Computed values

DFT (r2SCAN) gives In at the Mo(110)/Ru(0001) coincidence interface (most stable site, one solute atom per 1.05 nm², matched at 15:16 surface cells, rotated by 24.7°, Ru strained by 3% and 0.9%) (remark: an idealized interface, with no sites tried inside the Ru) a nearest Ru neighbour distance from the In solute of 2.56 Å, a nearest Mo neighbour distance from the In solute of 2.74 Å, a q_Bader of the In solute of 0.06 e and a Voronoi cell volume of the In solute of 17.1 Å^3.